First-principles data

Ni5GaP (P4/mmm) by r²SCAN → 3d-projected electron count per Ni site in the occupied bands 8.9, EF-referenced center of mass of the occupied Ni 3d partial DOS -2.12 eV, 4s-projected electron count per Ga site in the occupied bands 1.3, EF-referenced center of mass of the occupied Ga 4s partial DOS -7.75 eV, 4p-projected electron count per Ga site in the occupied bands 2.6, EF-referenced center of mass of the occupied Ga 4p partial DOS -4.22 eV
NiPtGe2 (Pmc21) by r²SCAN → 4p-projected electron count per Ge site in the occupied bands 2.8, EF-referenced center of mass of the occupied Ge 4p partial DOS -4.44 eV
ScPd2Ag (P4/mmm) by r²SCAN → 3d-projected electron count per Sc site in the occupied bands 1.7, EF-referenced center of mass of the occupied Sc 3d partial DOS -3.56 eV, 4d-projected electron count per Pd site in the occupied bands 9.4, EF-referenced center of mass of the occupied Pd 4d partial DOS -3.86 eV, 4d-projected electron count per Ag site in the occupied bands 9.7, EF-referenced center of mass of the occupied Ag 4d partial DOS -5.90 eV
La5Co2B6 (R-3m) by r²SCAN → 5d-projected electron count per La site in the occupied bands 2.3, EF-referenced center of mass of the occupied La 5d partial DOS -1.86 eV, 4f-projected electron count per La site in the occupied bands 0.2, EF-referenced center of mass of the occupied La 4f partial DOS -1.55 eV, 3d-projected electron count per Co site in the occupied bands 7.8, EF-referenced center of mass of the occupied Co 3d partial DOS -1.99 eV